First-principles data

* AlN, Ga-O pair (Ga<sub>Al</sub>–O<sub>N</sub>), charge 0, spin 1/2, about Cs symmetry, nucleus: Al with 4 N at 1.89 to 1.90 Å, 5.34 Å from the atom with the most spin, mean of 2 alike: HSE06 hybrid DFT (remark: this charge is never the stable one) quadrupole coupling eQVzz/h of ²⁷Al 1.46 MHz, field-gradient asymmetry η 0.57, net spin on the atom (in its Voronoi cell) 0.003 electrons, net s spin on the atom (in its PAW sphere) 0.001 electrons, net p spin on the atom (in its PAW sphere) 0.001 electrons
* α-Al<sub>2</sub>O<sub>3</sub>, Os incorporated on the Al sublattice (Os<sub>Al</sub>), charge +2, spin 3/2, about C3 symmetry, nucleus: Al with 6 O at 1.84 to 1.96 Å, 3.33 Å from the atom with the most spin, mean of 3 alike: DD-PBE0 on HSE06 geometries quadrupole coupling eQVzz/h of ²⁷Al -2.13 MHz, net spin on the atom (in its Voronoi cell) 0.005 electrons